First-principles data

- adsorbate-free amorphous Al$_{2}$O$_{3}$, one impact of a neutral 50 eV Ar atom, perpendicular impact, aimed 0.83 Å laterally from an O atom 1.5 Å beneath the top and 1.21 Å from an Al atom 1.9 Å beneath the top, 0 K slab, at the instant of greatest force on the projectile: PBEsol on r2SCAN geometries (remark: not checked against measurements; one trajectory, not a mean; a learned potential made the glass) potential energy change ΔE$_{pot}$ from the resting slab and far-off projectile 14.58 eV